formula  space group  system  theory  remark  result  experiment
MoW3S6Se2  Cm  sheet, 1L  HSE06@PBE  doubtful  electron affinity (EA) 3.24 eV  -
FeB-type titanium monosilicide(010) surface  Pnma  film thickness 7.3 Å  PET-MAD-S 1.6 (machine-learned potential)  -  surface energy γ 2.05 J m-2  -
NbWSSe3  P3m1  neutral Se vacancy (site 1 of 3), 24-atom cell  PBEsol  doubtful  N(E) within ~0.4 eV of E_F 0.452 states/eV per atom  -
GeSi2N4  P21/m  O replacing N (site 3 of 4), sublattice concentration 1/16  PBEsol  -  lattice parameter along the a axis 7.872 angstrom; b lattice parameter 2.969 angstrom; c-axis lattice parameter 7.854 angstrom; average distance from the impurity site to the 3 nearest atoms 1.894 angstrom; change in average atomic volume 2.018 %  -
GaIn3Tl4Se8  P-42m  -  PET-OMAD-S (machine-learned potential)  -  compression modulus 28 GPa  -
Zn5MgS6  Cm  Ga replacing Zn (site 4 of 5), sublattice concentration 1/15  PW91  -  theoretical widest DOS gap near the Fermi level E_F 1.884 eV; theoretical E_LUMO − E_HOMO 0.000 eV  -
Ag2Sr  Imma  -  AM05  doubtful: it includes the strain energy of another functional's geometry  formation energy from the elements -0.27 eV/atom  -
In3AlN2As2  P3m1  -  RPBE  -  theoretical E_gap 0.00 eV  -
Mo3WTa3  R3m  Nb replacing Ta (site 3 of 3), biaxial ε_∥ = -2.25% on (0001), doping level 1/12  LDA  -  N(E) within ~0.4 eV of E_F 0.495 states/eV per atom  -
ZnHgCdS3(010) surface  Imm2  film thickness 5.9 Å  PBE0@PBE  -  ionization potential (IP) 6.64 eV  -
NiZr2(101) surface  I4/mcm  film thickness 10.0 Å  PBEsol  -  N(E) within ~0.2 eV of E_F 1.156 states/eV per atom  -
WPbS4(001) surface  I41/a  film thickness 3.9 Å  LDA  -  ionization potential (IP) 5.94 eV  -
wurtzite aluminium antimonide(10-10) surface  -  film thickness 3.8 Å  PBE0@PBE  -  theoretical E_gap 3.25 eV  bulk AlSb (zincblende, F-43m): band gap = 1.63 eV
cuprite-type argentous oxide(111) surface  -  film thickness 5.4 Å  PBEsol  -  surface energy γ 0.62 J m-2  -
Mo2WTaSe8  Pmm2  I replacing Se (next to 1 Mo and 2 W), sublattice concentration 1/16  r2SCAN+rVV10  doubtful: it includes the strain energy of another functional's geometry  substitution energy E_sub 1.07 eV  -
zirconium(IV) telluride  P-3m1  sheet, 1L  PBE  -  E_vac − E_F 4.80 eV  -